Computed values

r2SCAN+rVV10 gives ordered BiOI₀.₇₅Cl₀.₂₅ [#38] a mean Bader atomic volume of bismuth of 19.3 Å3, a mean Bader atomic volume of oxygen of 12.3 Å3, a mean Bader atomic volume of iodine of 41.4 Å3 and a mean Bader atomic volume of chlorine of 31.3 Å3. r2SCAN meta-GGA predicts that Rh₆CrMo₃ [#11] has an E_form of -0.2 eV atom⁻¹. r2SCAN meta-GGA gives Cu₃Y₂La [#123] an occupation n_3d per Cu atom of 9.7 and an occupied Cu 3d band center relative to the Fermi level of -3.12 eV. r2SCAN meta-GGA predicts that PdCo₂Se₄ [#227] has a bare conduction-electron plasma energy E_p of 2.70 eV, a lowest bulk plasmon energy of 5.01 eV, an absorptance averaged over the solar spectrum in the opaque limit of 50 %, a fraction of daylight transmitted by a 10-nm-thick film of 25 % and an avg. Im ε_inter for λ from 800 to 2500 nm of 22.